DFT results

Bi2PbBa (Cmcm), keeping the BaSnBi2 lattice by GGA-PBEsol => computed band gap 0.00 eV
ordered NiS0.5Se0.5 (I-4m2) by WC => computed band gap 0.00 eV
Ga3CoMn2 (P4/mmm) by r2SCAN meta-GGA => computed band gap 0.00 eV
C16H8F4I2N2O2 (P-1) by HSE03+SOC => computed band gap 2.58 eV